We ran r²SCAN+rVV10 on one NH3 molecule in a-SiO2 with a low mass density (at the transition state in the bottleneck of one simulation cell, within a ring of 8 Si and 8 O, centered 2.74 Å from the nearest atom of the unperturbed glass, shortest contact H···O 2.21 Å) (remark: the glass is a bond-switching model; the top is approximate, as no saddle converged) and found that its 7th highest guest harmonic frequency in the frozen-host approximation is 300 1/cm, its 8th highest guest harmonic frequency in the frozen-host approximation is 230 1/cm, its 9th highest guest harmonic frequency in the frozen-host approximation is 210 1/cm, its 10th highest guest harmonic frequency in the frozen-host approximation is 170 1/cm and its 11th highest guest harmonic frequency in the frozen-host approximation is 100 1/cm.